1. α-Al₂O₃, Ca on the Al site (Ca_Al), charge 0, spin 1/2, about C1 symmetry, nucleus: O with 4 Al at 1.84 to 1.98 Å, 4.92 Å from the atom with the most spin: PBEsol on HSE06 geometries ¹⁷O isotropic hyperfine coupling constant -1.95 MHz, axial component of the ¹⁷O hyperfine tensor, (A∥ − A_iso)/2 -4.94 MHz, eQV_zz/h at the ¹⁷O nucleus 1.92 MHz, integrated spin magnetization in the atom's Voronoi volume 0.030 electrons
2. ferroelectric orthorhombic HfO₂, pair made of N on the O site and Ta on the Hf site (N_O–Ta_Hf), charge +1, spin 1/2, on the O site with 3 Hf at a mean 2.10 Å, about C1 symmetry, nucleus: O with 3 Hf at 2.03 to 2.15 Å, 2.84 Å from the atom with the most spin: DD-PBE0 on HSE06 geometries (remark: the electron may be partly the host's own) ¹⁷O isotropic hyperfine coupling constant -6.87 MHz, axial component of the ¹⁷O hyperfine tensor, (A∥ − A_iso)/2 -3.27 MHz, eQV_zz/h at the ¹⁷O nucleus 1.98 MHz, integrated spin magnetization in the atom's Voronoi volume 0.018 electrons
3. HfZrO₄ (Pc, monoclinic), pair made of Sc on the Hf site and a vacant O site (Sc_Hf–Va_O), polar orthorhombic phase, Hf and Zr in alternate (001) planes, charge 0, spin 1/2, on the O site with 2 Hf and 1 Zr at a mean 2.11 Å, about C1 symmetry, nucleus: O with 2 Zr at 2.05 to 2.16 Å and 1 Hf at 2.10 Å, 4.84 Å from the atom with the most spin: HSE06 ¹⁷O isotropic hyperfine coupling constant -8.85 MHz, axial component of the ¹⁷O hyperfine tensor, (A∥ − A_iso)/2 -2.94 MHz, eQV_zz/h at the ¹⁷O nucleus 1.32 MHz, asymmetry of the EFG tensor 0.77, integrated spin magnetization in the atom's Voronoi volume 0.040 electrons, integrated s spin density inside the atomic PAW sphere 0.001 electrons
4. monoclinic ZrO2 (P21/c), Sn on Zr's site, charge -1, spin 1/2, about C1 symmetry, nucleus: O with 3 Zr at 2.11 to 2.23 Å and 1 Sn at 2.37 Å, 2.37 Å from the atom with the most spin: PBEsol on HSE06 geometries (remark: this charge is never the stable one) ¹⁷O isotropic hyperfine coupling constant -44.3 MHz, axial component of the ¹⁷O hyperfine tensor, (A∥ − A_iso)/2 -4.52 MHz, eQV_zz/h at the ¹⁷O nucleus -1.73 MHz, integrated spin magnetization in the atom's Voronoi volume 0.047 electrons
5. MgO (Fm-3m), Al on Mg's site next to Sc on Mg's site, charge +1, spin 1/2, about C2v symmetry, nucleus: O with 1 Al at 1.96 Å and 5 Mg at 2.10 to 2.23 Å, 4.62 Å from the atom with the most spin, mean of 2 alike: PBEsol on HSE06 geometries ¹⁷O isotropic hyperfine coupling constant -23.2 MHz, axial component of the ¹⁷O hyperfine tensor, (A∥ − A_iso)/2 -0.14 MHz, eQV_zz/h at the ¹⁷O nucleus -1.53 MHz, integrated spin magnetization in the atom's Voronoi volume 0.005 electrons
6. beta-Ga₂O₃, Li on the Ga site (Li_Ga), charge 0, spin 1, on the Ga site with 4 O at a mean 1.84 Å, about C1 symmetry, nucleus: O with 1 Li at 1.97 Å and 2 Ga at 2.02 Å, with the most spin: HSE06 ¹⁷O isotropic hyperfine coupling constant -24.2 MHz, axial component of the ¹⁷O hyperfine tensor, (A∥ − A_iso)/2 -67.1 MHz, eQV_zz/h at the ¹⁷O nucleus -14.7 MHz, asymmetry of the EFG tensor 0.21, integrated spin magnetization in the atom's Voronoi volume 0.923 electrons, integrated s spin density inside the atomic PAW sphere 0.013 electrons
7. α-quartz SiO₂ (P3₂21, trigonal), pair made of Sn on the Si site and a Li interstitial (Sn_Si–Liᵢ), charge 0, spin 1/2, about C1 symmetry, nucleus: O with 1 Si at 1.59 Å and 1 Sn at 1.97 Å, 1.97 Å from the atom with the most spin: HSE06 ¹⁷O isotropic hyperfine coupling constant -115 MHz, axial component of the ¹⁷O hyperfine tensor, (A∥ − A_iso)/2 -22.4 MHz, eQV_zz/h at the ¹⁷O nucleus -4.43 MHz, asymmetry of the EFG tensor 0.70, integrated spin magnetization in the atom's Voronoi volume 0.138 electrons, integrated s spin density inside the atomic PAW sphere 0.013 electrons
8. bixbyite Y₂O₃, pair made of a vacant Y site and a H interstitial (Va_Y–Hᵢ), charge -1, spin 1/2, on the Y site with 6 O at a mean 2.28 Å, about C1 symmetry, nucleus: O with 3 Y at 2.15 to 2.19 Å, 3.25 Å from the atom with the most spin, mean of 2 alike: HSE06 (remark: this charge is never the stable one) ¹⁷O isotropic hyperfine coupling constant -2.82 MHz, axial component of the ¹⁷O hyperfine tensor, (A∥ − A_iso)/2 -3.40 MHz, eQV_zz/h at the ¹⁷O nucleus -1.44 MHz, asymmetry of the EFG tensor 0.78, integrated spin magnetization in the atom's Voronoi volume 0.019 electrons, site-projected net spin of p character (PAW sphere) 0.018 electrons
9. rutile TiO₂, pair made of Ga on the Ti site and a vacant O site (Ga_Ti–Va_O), charge +2, spin 1/2, about C1 symmetry, nucleus: O with 1 Ga at 2.02 Å and 2 Ti at 2.14 to 2.18 Å, with the most spin: r²SCAN on HSE06 geometries (remark: in a test radical the isotropic part was over 25% off the all-electron value) ¹⁷O isotropic hyperfine coupling constant -101 MHz, axial component of the ¹⁷O hyperfine tensor, (A∥ − A_iso)/2 -122 MHz